DFT results

crystal & symmetry & system & functional & result \\
\hline
cubic double perovskite MgSr₂TeO₆ & - & - & HSE06@PBE & calculated bandgap energy 3.93 eV \\
Gd3CdAlS7 & P63 & - & PBE+U & a-axis lattice constant 9.841 angstrom; c 6.299 angstrom \\
Ba₂TiSnO₆ & P4mm & (001) biaxial strain, ε = -0.5% & DFT (PBE) & electron effective mass 0.53 m_e \\
CrCl₃ & - & 2D sheet & revTPSS & net spin moment 0.00 μB/atom \\